Calculated properties

## C2H2(ads) → CHC(ads) + H(ads) on hexagonal MoSi2(10-11) (Si termination)
optB88-vdW//rev-vdW-DF2 results
remark: the same calculation in rev-vdW-DF2 missed its lab check
activation energy (Ea) relative to the adsorbed reactant state: 1.50 eV
transition-state level on the energy profile, with the gas-phase reactant as zero: -1.17 eV

## cubic ruthenium monoaluminide (RuAl) (Pm-3m, no. 221), under uniaxial tension along [211], all other stress components relaxed
RPBE results
remark: the same calculation in r2SCAN missed its lab check; in r2SCAN an instability sets in before the peak
tensile σ_ideal (first true-stress peak): 23.0 GPa